Simulation summary

optB88-vdW//rev-vdW-DF2 gives the reaction MoO(OH)Br2* → MoOBr2* + OH* on Mo(321) (remark: this method puts whole depositions too far uphill; a pose with a barely broken bond is lower) a surface reaction energy ΔE, each adsorbate in its own cell of -0.53 eV.